DFT results

crystal  symmetry  functional  result
Ni₃InGe₂  P6/mmm  r²SCAN  formation energy -0.27 eV per atom
uranium dodecaboride (UB₁₂)  Fm-3m  r²SCAN  shear modulus 234 GPa; Young's modulus 527 GPa